According to DFT (PBEsol), the (110) surface of TaNb10 (C2/m) (9.6 Å film) has a WF of 3.63 eV. According to hybrid DFT (HSE06), a (100)-oriented film of Fe2Pt2Ni5 (about 12 Å thick, orientation given in the ordered crystal's axes, with cobalt in place of the outermost nickel) has a WF of 4.41 eV. According to DFT (PBEsol), the (001) surface of EuPtGe (P213) (12.9 Å film) has a WF of 3.71 eV. At the vdW-DF-C09 level, a LaYAuZn(110) slab (P4mm, tetragonal) (5.1 Å slab) shows a WF of 2.32 eV. According to DFT (PBEsol), the (100) surface of Fe3N2 (Pnma) (8.5 Å film) (remark: doubtful) has a WF of 4.35 eV. According to DFT (r2SCAN), a (110)-oriented film of ThSb (around 11 Å in thickness) has a WF of 3.48 eV. According to DFT (r2SCAN), a (10-10) film of Sc3Ru2NiSn3 (about 13 Å thick (on the ordered crystal's own axes), with Ti for the outermost Sc) has a WF of 4.40 eV. According to DFT-LDA, a (001)-oriented film of BaRhIn2 (thickness ~8 Å, Mg replacing the outermost In atoms) has a WF of 3.41 eV. At the DFT (r2SCAN) level, a V2ZnN(10-10) slab (P63/mmc, hexagonal) (9.9 Å slab) shows a WF of 4.14 eV. According to DFT (PBEsol), the (010) surface of CaNi2P4 (Fddd) (4.6 Å film) has a WF of 4.14 eV. According to EV93, a (110)-oriented film of Y4RuCu3 (thickness ~7 Å, Zn replacing the outermost Cu atoms) has a WF of 3.15 eV. According to DFT (r2SCAN), a Rh5Cu(101) slab (P4/mmm, tetragonal) (10.4 Å slab) has a WF of 4.67 eV. At the WC level, a Rh4Ni(0001) slab (R-3m, rhombohedral) (10.7 Å slab) shows a WF of 5.16 eV. According to DFT-LDA, a (110)-oriented film of SrSc4Zn5 (about 7 Å thick, orientation given in the ordered crystal's axes, with barium in place of the outermost strontium) has a WF of 2.63 eV. According to DFT (PBEsol), a Zr3RhNi2Ga3(10-10) slab (P-62m, hexagonal) (6.0 Å slab) has a WF of 3.93 eV. According to r2SCAN+SOC, the (0001) surface of Cs2TaBr6 (P-3m1) (12.5 Å film) has a WF of 3.50 eV. At the r2SCAN+SOC level, a Pd2AuBi4(10-11) slab (R-3m, rhombohedral) (7.8 Å slab) shows a WF of 4.16 eV. According to HSEsol, a V2O3(100) slab (C2/m, monoclinic) (19.9 Å slab) has a WF of 5.15 eV. When V2O3 (R-3c) is measured, the work function is 4.9 eV (photoemission spectroscopy). At the DFT (r2SCAN) level, the (100) surface of Rh3Ga (I4/mmm) (5.7 Å film) shows a WF of 4.90 eV. According to DFT (PBEsol), the (110) surface of Sn4BiTe5 (I4/m) (14.1 Å film) has a WF of 3.78 eV. According to DFT (PBEsol), a La2Pd6In(10-11) slab (P-3m1, trigonal) (3.9 Å slab) has a WF of 3.17 eV. At the DFT (r2SCAN) level, a (101)-oriented film of Ba4CaZn (about 8 Å thick, orientation given in the ordered crystal's axes, with strontium in place of the outermost barium) shows a WF of 2.45 eV. According to hybrid DFT (HSE06), the (001) surface of TiNi4P2 (P42/mnm) (3.5 Å film) has a WF of 4.87 eV. According to hybrid DFT (HSE06), a MgPt5Al2(100) slab (I4/mmm, tetragonal) (8.0 Å slab) has a WF of 4.67 eV. At the r2SCAN+D3(BJ)-ATM level, the (001) surface of Ag2ClF2 (Fddd) (4.7 Å film) shows a WF of 6.61 eV. According to DFT (r2SCAN), the (11-20) surface of RhCoCu2Al6 (P3m1) (4.1 Å film) has a WF of 4.59 eV. According to vdW-DF2, a (010) film of FeCo5 (about 10 Å thick) has a WF of 4.37 eV. According to DFT (r2SCAN), a MgGaAs(001) slab (C2, monoclinic) (7.5 Å slab) has a WF of 3.21 eV. According to hybrid DFT (HSE06), a Sr6Zn5Al(010) slab (Cmmm, orthorhombic) (16.2 Å slab) has a WF of 2.77 eV. According to DFT (PBEsol), the (110) surface of La5Ag4Cu (P4/mmm) (7.8 Å film) has a WF of 3.00 eV. At the hybrid DFT (HSE06) level, a W5Mo7(100) slab (C2/m, monoclinic) (13.3 Å slab) shows a WF of 4.77 eV. According to DFT (PBEsol), a (100)-oriented film of ordered W0.75Mo0.25C (~7 Å thick ({11-20} of the parent hexagonal lattice)) has a WF of 4.63 eV.